Computed values

monoclinic (P21/c) Hf0.5Zr0.5O2 with S on 6.25% of the anion sites, zero stress, one Hf16Zr16O60S4 special quasirandom structure (SQS) by LDA (remark: not checked against measurements) => theoretical band gap (counting any defect levels) 2.09 eV
180° wall with an (110) wall plane in the polar o-phase (Pca2_1) of Hf0.5Zr0.5O2, with the tetragonal pattern reversed and the polar layers in register, cations ordered in planes that alternate along c by HSE06 on r²SCAN+rVV10 geometries (remark: not checked against measurements) => theoretical band gap (of a single domain, on the supercell's k-mesh) 5.63 eV, theoretical band gap (with the walls, on the supercell's k-mesh) 5.66 eV, valence band edge relative to a single domain's -0.02 eV, conduction band edge relative to a single domain's 0.00 eV